First-principles data

| Compound | Symmetry | Case | Method | Surface formation energy [J m-2] |
|---|---|---|---|---|
| Zr5Sn4 | P63/mcm | (30-34) surface | r2SCAN meta-GGA | 1.45 |
| Sc3Ga2Ge3 | Cmcm | (021) surface | r2SCAN meta-GGA | 0.98 |